Calculated properties

At the r2SCAN level, Fe4Ga2B (I4/mcm) shows a volume of 11.8 Å³ per atom.

At the r2SCAN level, the V_O^0 defect in ordered Cd0.5Zn1.5As2O7 (P21) shows a change of the net moment by a vacancy of 0.00 μB.

According to r2SCAN, Ca5Ga2 (C2/c) has a net magnetic moment of 0.00 μB per atom.

At the r²SCAN+rVV10 level, KNi4Sc16Ge4Te16 (P-6m2) shows a shear modulus of 18 GPa and a Young's modulus of 46 GPa.